Computed values

According to r²SCAN+rVV10, a substrate-free ZrO₂ film 6 cation layers thick, cut parallel to the (001) plane of the non-polar Pbcn crystal (indexed on a 5.0 × 5.6 × 5.2 Å cell, with 1 H2O taken up on each face per 28 Å² cell) (remark: not checked against measurements; the Pbcn crystal isn't quite a minimum; it may have no barrier to the lower form; only metastable) has a ⟨M–OH⟩ bond length for surface OH on 1 metal center of 2.05 Å and a net Bader charge averaged over surface OH units each bonded to 1 metal ion of -0.69 e.